Simulation summary

With PBE, we obtain for ordered ZnSi0.25Ge0.75N2 (P1) an incompressibility of 154 GPa. Calculations on Al2InGa9N12 (P31m) with GFN1-xTB (tight binding) yield an incompressibility of 92 GPa. With PBEsol, we obtain for TiNbW2Al12 (I4/mmm) an incompressibility of 138 GPa. Calculations on CoNi3Al4 (Im-3m) with PET-OMat-S (machine-learned potential) yield an incompressibility of 159 GPa. Calculations on NaLaOSe (R3m) with SevenNet-0+D3(BJ) (machine-learned potential) (remark: doubtful: the cell is unstable against strain in DFT) yield an incompressibility of 47 GPa. With MACE-MPA-0 (machine-learned potential), we obtain for aluminium sulfide (Al2S3) (R-3c) an incompressibility of 99 GPa. Calculations on Co6NiPdSi8 (R3) with PET-OMat-S (machine-learned potential) yield an incompressibility of 209 GPa. Calculations on ordered Hf1.5Zr0.5Ga (Fmm2) with PET-OMAD-S (machine-learned potential) yield an incompressibility of 109 GPa. With PET-OMat-S (machine-learned potential), we obtain for rock-salt AlAs (Fm-3m) an incompressibility of 73 GPa. In experiments on AlAs (zincblende, F-43m), the bulk modulus is 77 GPa.